DFT results

When AmTeO5 [P-1] is calculated with r²SCAN, the largest spin moment within a sphere is 4.49 μB.